DFT results

[r²SCAN+rVV10//rev-vdW-DF2] SiCl3F* → SiCl2F* + Cl* on the Si-terminated TaSi2(10-12) surface (remark: the same calculation in rev-vdW-DF2 missed its lab check): activation energy from the adsorbed reactant = 0.63 eV, transition-state energy referenced to the vapor-phase reactant = 0.23 eV
[HSE06 on r²SCAN geometries] non-crystalline InGaZnO4 formed by cooling at 270 kelvin per picosecond, O atom (bonded to 2 In and 2 Zn; 3.34 Å from the defect) at an O vacancy holding two H (charge 0; as two H on metals; the missing O was bonded to 2 Ga and 1 Zn; nearest metals Zn at 1.8 Å, Ga at 2.0 Å, Ga at 2.2 Å, In at 3.6 Å and Zn at 3.7 Å) (remark: such values missed their lab check; a learned potential made the glass; includes a lasting rearrangement of the glass): C_Q(¹⁷O) = -3.33 MHz
[PBEsol] F at the coincidence-site interface joining Ir(111) to TiN(001), areal solute density 1/1.02 nm⁻², commensurate 16:11 surface cells, θ = 4.3°, ε(TiN) = 3.6%, 0.3% (remark: the same calculation in r2SCAN missed its lab check; an idealized interface, with no sites tried inside the TiN): change in Griffith work of interfacial separation per solute atom (Rice-Wang, negative if embrittling), solute on the iridium fracture surface = -1.87 eV
[PBE0-D3(BJ)//ωB97X-D3(BJ)] gaseous SnCl3(NH2), name: amidotrichlorotin (remark: not checked against measurements): vertical ionisation energy (VIE) = 10.51 eV, IP_ad = 9.59 eV, EA_vert = 0.75 eV, adiabatic EA = 2.05 eV, VDE (anion) = 3.51 eV
[r2SCAN] Cl at the Σ3(112)[1-10] symmetric tilt GB in fcc Ir, on Ir sites, solute coverage 5.52 atoms/nm²: nearest-neighbor Cl-Ir distance (shortest) = 2.34 Å, minimum Cl–Cl separation = 2.72 Å, q_Bader(Cl solute) = -0.33 e, segregation-induced normal expansion of the grain boundary, relative to the undecorated boundary = 0.14 Å
[RPBE//r²SCAN+rVV10] alpha-cristobalite SiO2 (101) surface, single silanol coverage 4.9 /nm², reaction Hf-O-H* + InMe3 → Hf-O-InMe2* + CH4 (next cycle's ligand exchange; following O-H* + HfCl4 → O-HfCl3* + HCl and then O-HfCl3* + H2O → O-HfCl2(OH)* + HCl and then O-HfCl2(OH)* + H2O → O-HfCl(OH)2* + HCl and then O-HfCl(OH)2* + H2O → O-Hf(OH)3* + HCl; the grafted Hf is bonded to one O and one OH of the surface), 1.63 nm² supercell (remark: not checked against measurements): adsorption energy before reaction (negative if bound) = 0.15 eV, E_rxn (separated products vs. separated reactants) = -0.71 eV, energy of the separated products relative to the separated reactants, at the best site found = -1.14 eV, reaction energy from separated reactants to adsorbed products, before desorption = -0.66 eV, desorption energy of the gaseous product = -0.06 eV
[PBEsol on r²SCAN+rVV10 geometries] slab model of the monoclinic ZrO2 (110) surface (P21/c, free-standing, 8 cation layers), O adatoms bound as peroxide, 1 per 39 Å² on each surface (remark: not checked against measurements): surface energy σ (mean of both faces, relative to the crystal and free O2 at 0 K) = 1.42 J m-2, relative energy ΔE taking the bulk m-phase (P21/c) and isolated O2 at 0 K as zero = 426.3 meV per cation, peroxide formation energy per added O, referenced to the clean slab and O2 (negative = exothermic) = 0.108 eV, absolute value of the vacuum-level discontinuity across the film = 0.00 eV
[a collision-limit estimate on ωB97M(2)//PBE0-D3(BJ)] gas-phase reaction Nb(NMe2)5 → Nb(NMe2)4 + NMe2 (remark: not checked against measurements): upper-bound log10 k(p→∞) at 200 °C, with k in s⁻¹ = -4.9, upper-bound log10 k(p→∞) at 300 °C, with k in s⁻¹ = -0.6, upper-bound log10 k(p→∞) at 400 °C, with k in s⁻¹ = 2.4
[harmonic transition-state theory on optB88-vdW//rev-vdW-DF2] H atom transfer from adsorbed CH2OH to the Al-terminated θ-CuAl2(001) surface, leaving CHOH* (remark: the same calculation in rev-vdW-DF2 missed its lab check on barriers): lg(k_fwd/s⁻¹) at 200 °C = -2.1, lg(k_fwd/s⁻¹) at 300 °C = 0.5, lg(k_fwd/s⁻¹) at 400 °C = 2.3, log10(k_rev/s⁻¹) at 300 °C, per site at unit coverages = -0.5
[scalar-relativistic Hartree-Fock] neutral He atom interacting with a neutral Lu atom in vacuum, lowest-lying state found, central collision (b = 0), energy in the centre-of-mass frame (remark: not checked against measurements): distance of closest approach r0 at E = 1 eV = 1.855 Å, distance of closest approach r0 at E = 3 eV = 1.536 Å, distance of closest approach r0 at E = 10 eV = 1.229 Å, distance of closest approach r0 at E = 30 eV = 0.945 Å, distance of closest approach r0 at E = 100 eV = 0.662 Å, distance of closest approach r0 at E = 300 eV = 0.4653 Å
[HSE06 (relaxed in HSE06)] O vacancy in amorphous Ga–Zn–O with a cation ratio Ga:Zn of 5:1, averaged across sites (remark: a learned potential made the glass; probably too shallow; leaves out levels buried in the valence band, so may be too shallow): occupied Kohn–Sham defect level relative to the CBM, q = 0 = -2.43 eV
[r2SCAN] Ta at the Σ3 (112)[1-10] symmetric tilt grain boundary in fcc Cu, substituting on the most open Cu site, one solute atom per 0.63 nm² (remark: this method missed its lab check): ΔE_seg (bulk Cu substitutional reference, negative = exothermic segregation) = -0.29 eV
[r²SCAN+rVV10//rev-vdW-DF2] ZnI2 adsorbed on Mo(110) (remark: the same calculation in rev-vdW-DF2 missed its lab check on binding energies; a bond is so stretched that an adsorbate may be little more than its pieces; some starts fell apart, so it may be short-lived): Gibbs adsorption energy within the harmonic approximation at 200 °C and 10 Pa = -2.76 eV, Gibbs adsorption energy within the harmonic approximation at 300 °C and 10 Pa = -2.51 eV, Gibbs adsorption energy within the harmonic approximation at 400 °C and 10 Pa = -2.27 eV
[PBEsol on HSE06 geometries] α-Al2O3 (space group R-3c), N on O's site next to N on O's site, charge +2, spin 1, about C1 symmetry, nucleus: Al with 5 O at 1.79 to 1.98 Å and 1 N at 2.25 Å, 2.25 Å from the atom with the most spin: ²⁷Al quadrupolar coupling constant = 4.21 MHz, site spin magnetisation (Voronoi-cell integration) = 0.029 electrons
[r²SCAN+rVV10] germanium-doped wurtzite Al0.67Sc0.33N (12.5% of the cation sites) with 4.17% compensating cation vacancies, stress-free, Al24Sc16Ge6N48 SQS supercell, one configuration (remark: not checked against measurements): unit-cell edge length a = 3.271 Å, c-axis lattice parameter = 5.017 Å
[ωB97M-V//ωB97X-D3(BJ)] gas-phase ion-pair formation e⁻ + Mg(OH)(OtBu) → Mg(OtBu)⁺ (rearranged) + OH⁻ + e⁻ (remark: not checked against measurements): 0 K thermochemical limit for the reaction = 9.95 eV
[rev-vdW-DF2//r²SCAN+rVV10] a-Ta2O5 (4.7 OH/nm²), reaction O-[C4H12NSi]* + Ru(EtCp)2 → O-Ru(EtCp)* + [C4H12NSi]EtCp (Ru(EtCp)2 = bis(ethylcyclopentadienyl)ruthenium) at a full inhibitor layer of bis(dimethylamino)dimethylsilane (bound by SiMe2(NMe2)2 + H* → SiC4H12N* + C2H7N; 3.1 per nm²), less one molecule per cell,, surface cell area 1.27 nm² (remark: not checked against measurements; from a constrained structure, not a true saddle; one patch of a glass that a learned potential made; the slab has a lower form): transition-state energy referenced to the reactants at infinite separation = 4.23 eV, activation barrier relative to the adsorbed state = 4.90 eV
[DD-PBE0] interstitial O2 molecule in 3:1:2 amorphous In-Ga-Zn oxide (ratio In:Ga:Zn), site bordering a void, geometry at charge 0: spin-triplet O2, both O atoms without metal bonds (remark: a learned potential made the glass; not checked against measurements, and a related check on crystals missed; one site in one model): U_eff = 0.49 eV
[r²SCAN+rVV10] a-SiN:H with 20 at.% H (Si44N62H26 model), reaction Si-N + HBr → Si-Br + H-N of one molecule with one Si-N bond, at one 1.79 Å bond picked for a low transition state, with the attacked Si bonded to 1 H and 3 N, and the leaving N to 1 H and 2 Si at angles of 119° and 126° to the bond, in the product (remark: the glass is a bond-switching model; the molecule falls apart with no barrier; the attacked bond doesn't fully break): distance between the attacked Si and the leaving N = 2.14 Å, Si···Br separation of the attacked centre and the guest molecule's Br = 2.51 Å, internuclear distance r from the transferred H to the Br of the attacking molecule = 2.60 Å, interatomic distance between the departing N and the migrating H = 1.03 Å
[HISS] N vacancy near the Si3N4/Al0.25Ga0.75N interface, polar faces of Al0.25Ga0.75N, Al0.25Ga0.75N(000-1)/a-Si3N4, N face, interface 2, 3.7 Å into a-Si3N4, site coordinated by 3 Si (remark: one site in one model; includes a wider rearrangement of the stack; the defect moves or rebonds away from this site; not converged with the cell's size; the same calculation in HSE06 missed its lab check): U_eff = E(q+1) + E(q−1) − 2E(q) at q = +2 = -3.08 eV
[transition-state theory on optB88-vdW//r²SCAN+rVV10] clean (110) facet of W, Mo(CO)6 adsorbed on a full inhibitor layer of butylphosphonic acid (bound by BuPO3H2 → PC4H10O3* + ½ H2; 5.4 per nm²), less one molecule per cell,, surface cell area 1.48 nm² (remark: not checked against measurements; the reference layer relaxed to a lower form; with estimated vibrations): Arrhenius parameter Ea of molecular desorption at 250 °C = 0.59 eV, log10 of the first-order rate constant for molecular desorption in s⁻¹ at 150 °C = 9.3, log10 of the first-order rate constant for molecular desorption in s⁻¹ at 250 °C = 10.7, log10 of the first-order rate constant for molecular desorption in s⁻¹ at 350 °C = 11.6
[r2SCAN] a-GaZnO (Ga:Zn = 1:5), 10 O atoms (those within 4 Å of the defect) at an O vacancy (charge +2; the missing O was bonded to 1 Ga and 3 Zn; nearest metals Zn at 2.1 Å, Zn at 2.2 Å, Zn at 2.3 Å, Ga at 2.4 Å and Zn at 3.5 Å) (remark: not checked against measurements; a learned potential made the glass; includes a lasting rearrangement of the glass; without the cell's charged background, about 0.2 eV higher per unit of positive charge): average initial-state O 1s core-level binding energy shift relative to the same atoms in the defect-free structure = 0.29 eV
[ωB97M-V/SMD//B3LYP-D4] the second transition state in the aqueous cleavage of the Y-O bond of Y(OH)2(H2O)-OSi(OH)3 (a cluster model of a silicate of Y) by HF, 3 further explicit waters, etchant at 1 mol/L, a path on which the metal first binds the new group; at this point: 2 H transfers: WBI(Y–O_leaving) = 0.26, IAO-derived charge of the yttrium center = 1.50 e, IAO partial charge of the leaving oxygen atom = -0.89 e
[PBE0-D3(BJ)//ωB97X-D3(BJ)] the gas-phase ion-pair formation e⁻ + Ru(N2) → Ru⁻ + N2⁺ + e⁻ (remark: not checked against measurements; an atom's spin-orbit lowering may be too small): 0 K thermochemical limit for the reaction = 15.65 eV
[r²SCAN+rVV10 on rescaled rev-vdW-DF2 geometries] Ge in place of one Al atom 4.3 Å below the Al/Rh-terminated RhAl(110) surface (remark: the same calculation in rev-vdW-DF2 missed its lab check on pure metals): E_f(Ge_Al) with respect to solid Ge and Al = 1.64 eV
[HSE06 on r²SCAN+rVV10 geometries] scandium- and antimony-doped TiO2 anatase (4 Sc and 4 Sb in place of titanium in 8 formula units), lowest-energy configuration found, relaxed to zero stress, space group I-4m2 (remark: not checked against measurements): calculated band gap = 4.61 eV
[r²SCAN on HSE06 geometries] monoclinic hafnium(IV) oxide, Mn substituting for Hf, charge +1, spin 2, about C1 symmetry, nucleus: Mn with 6 O at 1.84 to 2.07 Å, part of the defect and with the most spin (remark: transition-metal guests' couplings missed their lab check; the ground state is unsure; the orbital term is left out, and may be large): isotropic hyperfine constant a of ⁵⁵Mn = -84.0 MHz, ⁵⁵Mn anisotropic hyperfine coupling b (A∥ = a + 2b) = 2.71 MHz
[optB88-vdW//r²SCAN+rVV10] a-TiO2 (4.1 OH/nm²), reaction Ru(C6H6)(chd) → Ru(C6H6)* + chd (Ru(C6H6)(chd) = (benzene)(1,3-cyclohexadiene)ruthenium), surface cell area 1.46 nm² (remark: r2SCAN+rVV10 missed its lab check on barriers; a higher saddle may lie on the way; a lower path may exist; its electronic state is in doubt; one patch of a glass that a learned potential made): activation barrier relative to the adsorbed state = 1.04 eV, transition-state energy referenced to the reactants at infinite separation = -0.24 eV
[HSE06 on r²SCAN geometries] amorphous InGaZnO_x (In/Ga/Zn molar ratio 4/2/3), Zn atom (neighbours O at 1.90, 1.90 and 2.07 Å; nearest metal In at 2.89 Å; 2.14 Å from the defect) at an O vacancy (charge +1; the missing O was bonded to 1 In, 1 Ga and 1 Zn; nearest metals In at 1.5 Å, Zn at 2.1 Å, Zn at 2.8 Å, Ga at 3.2 Å and Ga at 3.4 Å) (remark: a learned potential made the glass; this form is never the stable one in HSE06): site-projected s spin magnetisation (PAW sphere) = 0.013 electrons, np↑ − np↓ within the atomic PAW sphere = 0.020 electrons, nd↑ − nd↓ in the atom's PAW sphere = 0.009 electrons
[a mean-field microkinetic model on optB88-vdW//rev-vdW-DF2 (worse than guessing on published processes)] thermal ALD of RuSi on Ru/Si-terminated CsCl-type RuSi(110) from Ru(C6H6)(chd), then SiCl4, then H2, doses: 10 Pa for 2 s then 100 Pa for 10 s then 100 Pa for 10 s, with 5 s purges, chd: 1,3-cyclohexadiene (remark: this model missed its lab check; growth from the precursor alone may be false; the model has no sink for the precursor's carbon, so any that stays limits growth; some by-products' volatility is assumed): low-temperature edge of the ALD window for temperatures scanned from 50 to 400 °C = 375 °C
[a collision-limit estimate on CCSD(T)//PBE0-D3(BJ)] gas-phase reaction InH2Et → InHEt + H (remark: not checked against measurements): upper-bound log10 k(p→∞) at 200 °C, with k in s⁻¹ = -16.3, upper-bound log10 k(p→∞) at 300 °C, with k in s⁻¹ = -10.5, upper-bound log10 k(p→∞) at 400 °C, with k in s⁻¹ = -6.5
[HSE06] interstitial O in a stack of monoclinic HfO2(010) between Pt(111) electrodes, 2.9 Å inside the electrode from interface 1, 9.4×10¹³ per cm² (remark: one site in one model; its own relaxation would lower it; run without spin; not checked against measurements): defect formation energy, EF set by the metal electrode, μ from the total energy of the O2 molecule = 1.16 eV